BEEF-vdW run on Hg2SeTe (space group P3m1), +2.25% uniaxial strain along [1-100] finished: volume per atom = 35 Å3/atom